Computed values

intergranular diffusion of Ru along the Σ5 (210)[001] symmetrical tilt boundary in fcc Rh by RPBE (remark: the same calculation in r2SCAN missed its lab check; not relaxed in its magnetic state) => E_seg relative to the most stable bulk Rh site (negative = bound) -0.05 eV